First-principles data

With mBEEF, we obtain for Cs₄MgAs₂ (#166) an average electron effective mass of 0.29 m₀. Calculations on ordered GaSe₀.₂₅S₀.₇₅ (#8) with r2SCAN+D3(BJ) yield an average electron effective mass of 0.20 m₀. With r2SCAN+rVV10, we obtain for C₁₆H₈Se₃ (#19) (on the lattice of C16H8S3) an average electron effective mass of 2.54 m₀. Calculations on Al₆BAs₇ (#160) (+2.25% biaxial strain in the (0001) plane, other dimensions held) with DFT-PBEsol (remark: doubtful: the gap is so narrow that the bands may be inverted) yield an average electron effective mass of 0.07 m₀.